| Crystal | Symmetry | Theory | Result |
|---|---|---|---|
| MoS4Sn | P2/m | r²SCAN+rVV10 | a 5.621 angstrom; b lattice parameter 3.458 angstrom; lattice parameter c 6.446 angstrom; density ρ 4.545 g/cc; nearest-neighbor distance averaged over all atoms 2.443 angstrom; β (conventional cell) 91.70 degrees |
| NbV | Cmmm | PBE | a 3.210 angstrom; b lattice parameter 4.639 angstrom; lattice parameter c 4.270 angstrom; density ρ 7.514 g/cc; nearest-neighbor distance averaged over all atoms 2.671 angstrom; shortest V nearest-neighbour distance 2.671 angstrom |